{"formula": "Co₄FeGe", "case": "thin film exposing the (100) face, thickness t ≈ 15 Å (ordered-cell indices)", "xc": "DFT-LDA", "magnetic moment per atom [μB per atom]": 1.2}
{"formula": "Ag₄In", "sg": "I4/m, tetragonal", "case": "Ag-site Li, Li doping level: 25%", "xc": "optB88-vdW", "mean density of states in a window of roughly ±0.4 eV centred on E_F [states/eV per atom]": 0.274}
{"formula": "Cs₃F₆Ga", "sg": "R-3, rhombohedral", "xc": "hybrid DFT (HSE06)", "computed widest band gap in the vicinity of the Fermi level [eV]": 8.082, "computed energy separation between the highest filled and lowest empty states [eV]": 8.082}
{"formula": "AsFrK₂", "sg": "Fm-3m, cubic", "case": "As-site Se, substituted fraction x = 1/8", "xc": "DFT (PBEsol)", "remark": "doubtful", "ΔE_sub [eV]": -1.0}
{"formula": "AgAlHg₂Se₄(100) surface", "sg": "I-42m, tetragonal", "case": "t_film = 9.0 Å", "xc": "rMS-RPBEl", "remark": "doubtful: it includes the strain energy of another functional's geometry", "surface energy σ [J m⁻²]": 0.1}
{"formula": "Pt2SSe2Te", "sg": "Cm", "case": "P substituting for S (site 1 of 2), 1 in 6", "xc": "DFT (r2SCAN)", "mean density of states in a window of roughly ±0.4 eV centred on E_F [states/eV per atom]": 0.206}
{"formula": "Al₂LaMgPt₄", "sg": "R-3m, rhombohedral", "case": "neutral La-on-Mg antisite defect, 32-atom simulation cell", "xc": "MS-B86bl", "mean density of states in a window of roughly ±0.4 eV centred on E_F [states/eV per atom]": 0.407}
{"formula": "Al₃Pt₂", "sg": "P-3m1, trigonal", "case": "Al-site Ta (6-fold site), substituted fraction x = 1/18", "xc": "r2SCAN+D3(BJ)", "mean density of states in a window of roughly ±0.4 eV centred on E_F [states/eV per atom]": 0.214}
{"formula": "alpha-OsP₄(010) surface", "case": "t_film = 4.7 Å", "xc": "MVS", "electron affinity (EA) [eV]": 5.1}
{"formula": "InGaZnO4", "sg": "R3m", "case": "Ir substituting for Ga, 1 in 4", "xc": "DFT (r2SCAN)", "remark": "doubtful: differences from other cells or methods may come from unequal k-meshes, smearings or other settings", "maximum spin magnetic moment on a single atom [μB]": 1.115}
{"formula": "MgZnSn3O8", "sg": "Cm", "case": "neutral Sn vacancy (site 1 of 2), 26-atom cell, from the pure elements", "xc": "MACE-MPA-0 (machine-learned potential)", "defect formation energy [eV]": 9.7}
{"formula": "Ti4AuAsN2", "sg": "P-6m2", "case": "(11-20) surface, 4.6 Å film", "xc": "DFT (PBEsol)", "mean density of states in a window of roughly ±0.2 eV centred on E_F [states/eV per atom]": 0.674}
{"formula": "CMgTi₂(11-20) surface", "sg": "R3m, rhombohedral", "case": "t_film = 4.6 Å", "xc": "DFT-LDA", "mean density of states in a window of roughly ±0.2 eV centred on E_F [states/eV per atom]": 1.042}
{"formula": "Ca₂InIr₂", "sg": "P4/mbm, tetragonal", "xc": "hybrid DFT (HSE06)", "mean density of states in a window of roughly ±0.2 eV centred on E_F [states/eV per atom]": 0.186}
{"formula": "orthorhombic Cu₂GeSe₃", "case": "Cu-site Ru, substituted fraction x = 1/10", "xc": "DFT (r2SCAN)", "cell parameter a [Å]": 4.027, "unit cell dimension b [Å]": 11.76, "lattice constant c [Å]": 5.532, "average bond length at the dopant site (4 nearest neighbors) [Å]": 2.367, "per-atom volume change ΔV/V_0 [%]": 1.170}
{"formula": "As₅Ga₆Sb", "sg": "P3m1, trigonal", "xc": "DFT (r2SCAN)", "cell parameter a [Å]": 4.051, "lattice constant c [Å]": 20.05}
{"formula": "Ta5Ga2C3", "sg": "R-3m", "xc": "SevenNet-l3i5 (machine-learned potential)", "ΔH_f [eV atom⁻¹]": -0.6}
{"formula": "As₂CoZr₆", "sg": "P31m, trigonal", "case": "neutral B interstitial, relative to the pure elements, supercell of 27 atoms", "xc": "DFT (PBEsol)", "defect formation energy [eV]": 0.2}
{"formula": "Ag₂Al₂Co", "sg": "R3m, rhombohedral", "xc": "DFT (PBEsol)", "magnetic moment per atom [μB per atom]": 0.2}
{"formula": "Pd₄Pt₄Zn", "sg": "I4/mmm, tetragonal", "xc": "DFT (r2SCAN)", "computed band gap E_g [eV]": 0.0}
{"formula": "scheelite-type LuO₄V(101) surface", "case": "t_film = 13.5 Å", "xc": "AM05", "ionization potential (IP) [eV]": 5.9}
{"formula": "Al₄AsGa₃P₆", "sg": "Cm, monoclinic", "case": "Ga-site In (site 1 of 3), substituted fraction x = 1/9", "xc": "PET-OMat-S (machine-learned potential)", "ΔE_sub [eV]": 0.4}
{"formula": "AsPSc₂", "sg": "R-3m, rhombohedral", "xc": "DFT-LDA", "mean density of states in a window of roughly ±0.4 eV centred on E_F [states/eV per atom]": 0.162}
{"formula": "CoFeSb₂Ti₂", "sg": "R3m, rhombohedral", "case": "neutral Sb vacancy (next to 1 Co and 3 Fe), 24-atom simulation cell", "xc": "r2SCAN+rVV10", "mean density of states in a window of roughly ±0.4 eV centred on E_F [states/eV per atom]": 0.284}